DFT results

| crystal | system | theory | remark | surface stress f along the 5.04 Å cell axis (f > 0 for tension) [N/m] | transverse surface stress (90° to the 5.04 Å cell axis, tensile > 0) [N/m] | magnitude of the surface stress fxy (x along the 5.04 Å cell edge) [N/m] |
|---|---|---|---|---|---|---|
| a free-standing (112) film of 8 cation layers cut from tetragonal (P42/nmc) HfO2 | indexed on a 3.6 × 3.6 × 5.2 Å cell, with 3 HF taken up on each face per 36 Å² cell | r²SCAN+rVV10 | not checked against measurements; it may have no barrier to the lower form; only metastable | -0.93 | 0.56 | 0.03 |
| a free-standing (001) film of 6 cation layers cut from polar orthorhombic (Pca21) Hf0.5Zr0.5O2 | polar axis c, Hf and Zr in alternate planes, with 1 × (NH2⁻ added on the positive face and H⁺ added on the negative face) per 26 Å² cell | r²SCAN+rVV10 | not checked against measurements | 1.76 | -0.76 | 1.53 |